When an ordered monolayer of the alkyne C14H26 (R-C≡CH → RCC* + ½ H2, R = dodecyl) on unmodified aluminum (111) is calculated with r²SCAN+rVV10 on rev-vdW-DF2 geometries (remark: this kind of calculation missed its lab check), the coverage Γ of lowest E per molecule (tested at 3.63, 4.15 and 4.84) is 3.63 molecules/nm².
We ran BEEF-vdW on rev-vdW-DF2 geometries on an ordered monolayer of the thiol C6H5F9S (R-SH → RS* + ½ H2, R = 1H,1H,2H,2H-perfluorohexyl) on bare Pt(111) (remark: this kind of calculation missed its lab check) and found that its coverage Γ of lowest E per molecule (tested at 2.5, 3 and 3.75) is 2.50 molecules/nm².